Simulation summary

Formula & Theory & Direction-averaged ω_p [eV] & Direction-averaged resistivity scaling figure of merit (ρ_0λ) [10⁻¹⁶ Ω m²] & observed \\
\hline
fcc palladium & DFT-PBE & 7.031 & 4.332 & plasma energy 6.5 eV (crystalline, Drude fit) \\